Calculations on the Fe-Mn-Pt-Ni compound FeMn<sub>2</sub>PtNi<sub>4</sub> (space group P4mm) with PBE yield a ρ of 9.959 g/cc, a mean nearest-neighbour distance of 2.520 Å, a cell length a of 3.719 Å, a unit cell dimension c of 7.179 Å and an avg. NN distance at the Mn site (12 neighbors) of 2.635 Å. With PBEsol, we obtain for the potassium lithium tungsten chloride KLiWCl<sub>6</sub> (space group F-43m) a ρ of 3.392 g/cc, a mean nearest-neighbour distance of 2.577 Å, a cell length a of 9.534 Å and an avg. NN distance at the Li site (12 neighbors) of 3.371 Å.